MgSn2Br6 in P-31m, (10-10) surface, 18.2 Å film | LDA | average nearest-neighbor distance: 2.695 Å | distance between the top and bottom atomic planes of the slab: 16.02 Å | shortest nearest-neighbor distance: 2.539 Å
hexagonal Pd$_{2}$Ge in P$\bar{6}$2m, (10$\bar{1}$0) surface plane, film thickness 17.3 Å | PBEsol | γ$_{surf}$: 1.54 J/m2
In$_{3}$GaTeSe$_{3}$ in Cm | PBEsol+D3(BJ) (remark: doubtful: the gap is so narrow that the bands may be inverted) | harmonic mean of the directional hole effective masses: 0.091 mₑ
PtAs$_{2}$ in P$\bar{3}$m1, neutral As antisite on the Pt site (As$_{\mathrm{Pt}}$), supercell size: 27 atoms, chemical potential limit: As-rich | PET-MAD-S 1.6 (machine-learned potential) (remark: doubtful: it includes the strain energy of another functional's geometry) | E$_{f}$: 0.51 eV
cubic Laves phase ZrZn$_{2}$, neutral Zn antisite on the Zr site (Zn$_{\mathrm{Zr}}$), supercell of 24 atoms | AM05 | density of states within about 0.4 eV of the Fermi energy: 0.753 states/eV per atom
Fe$_{2}$Co$_{3}$Ni$_{3}$ in P4mm | PBEsol | a-axis length: 3.487 Å | lattice parameter c: 6.959 Å
MgCdZn$_{2}$SeTe$_{3}$ in Pm | HSE06@PBE | calculated bandgap energy: 1.62 eV
ZnGaPS in R3m, (11$\bar{2}$0) surface plane, film thickness 7.6 Å | PBEsol | average nearest-neighbor distance: 2.298 Å | distance between the top and bottom atomic planes of the slab: 6.292 Å | shortest nearest-neighbor distance: 2.270 Å
WMo in Pmmm, (001) surface plane, film thickness 6.7 Å | PBE (remark: doubtful: it includes the strain energy of another functional's geometry) | γ$_{surf}$: 3.22 J/m2
K2ZnS2O6 in R-3m | PBE | enthalpy of formation: -1.50 eV atom⁻¹
K2NiF4-type Sr$_{2}$CrO$_{4}$, (001) surface plane, film thickness 12.7 Å | PBEsol | net magnetization: 0.28 μB per atom
NbWMoC$_{3}$ in Amm2, (010) surface plane, film thickness 7.4 Å | PET-OMat-S (machine-learned potential) | γ$_{surf}$: 3.14 J/m2
Au4PbBi in I-4m2, under -0.8% of biaxial strain in the (001) plane | LDA | density of states within about 0.4 eV of the Fermi energy: 0.329 states/eV per atom
TaGa$_{3}$, (100) film, roughly 10 angstroms thick | PBEsol | a-axis length: 3.792 Å | unit cell dimension b: 8.658 Å | average nearest-neighbor distance: 2.678 Å | thickness d from the bottommost to the topmost atom: 7.857 Å
BiSbSeTe2 in R3m | PBE+D3(BJ) | average volume per atom: 30.7 Å³ per atom
LaRhSi$_{3}$ in I4mm, Sb-for-Si substitution (Sb$_{\mathrm{Si}}$) (5-fold site), sublattice concentration 1/15 | PBEsol | substitution energy: 0.65 eV
CsRbCl$_{2}$ in P4/mmm | PBEsol | average volume per atom: 38.1 Å³ per atom
Li6Cl4IBr in Cmmm | PBEsol (remark: doubtful: the cell and its end members may not have kept one structure) | ΔE$_{mix}$ vs. I4/mmm Li$_{3}$Cl$_{2}$Br and I4/mmm Li$_{3}$Cl$_{2}$I: 5.480 meV atom⁻¹
Hf3CN2 in I4/mmm, neutral N-on-C antisite, 30-atom cell, from the pure elements | PW91 (remark: doubtful: it includes the strain energy of another functional's geometry) | E$_{f}$: -1.37 eV
TiSn$_{2}$S$_{3}$Se$_{3}$ in R3, sheet, 3-layer | PBE+D3(BJ) (remark: doubtful) | E$_{vac}$ − E$_{F}$: 5.98 eV
TiPdSi2 in Pmc21, (010) surface, 14.4 Å film | PET-OMat-S (machine-learned potential) | γ$_{surf}$: 1.28 J/m2
LiMnPO$_{4}$ in I$\bar{4}$, Co-for-Mn substitution (Co$_{\mathrm{Mn}}$), sublattice concentration 1/5 | PBEsol | a-axis length: 4.814 Å | lattice parameter c: 7.415 Å | ⟨d$_{NN}$⟩ (dopant site, 4-fold coordination): 1.963 Å | relative change in volume per atom: -0.977 %
MoSeTe in P$\bar{3}$m1 | rev-vdW-DF2 | effective mass of electrons: 0.58 mₑ
Na$_{2}$CdSnSe$_{4}$ in C2/m, (010) surface plane, film thickness 4.0 Å | PET-OMat-S (machine-learned potential) | γ$_{surf}$: 0.10 J/m2